| crystal | symmetry | method | remark | valence band complexity factor Nv*K* from HSE06 | mh* in the lightest direction (HSE06) [m₀] | largest principal hole effective mass (HSE06) [m₀] | minimum vertical separation between the two highest valence bands near the VBM (HSE06) [eV] | assured hole Fermi surface complexity factor (HSE06) | assured DOS mass md* for holes from HSE06 [m₀] |
|---|---|---|---|---|---|---|---|---|---|
| FeSbO2F2 | C2/c | HSE | without spin-orbit coupling | 2.9 | 0.75 | 13.75 | 0.09 | 2.5 | 2.62 |